Calculated properties

crystal; symmetry; method; result
LaAgAu3In; R3m; DFT (PBEsol); theoretical VBM–CBM gap 0.00 eV
ZrGeO4; I41/amd; DSH; theoretical VBM–CBM gap 7.66 eV
ZnBi2F8; C2/m; DFT (PBEsol); volume 14.4 Å³ per atom
Ti2Ni5Pd; I4/mmm; DFT (PBEsol); heat of formation -0.50 eV atom⁻¹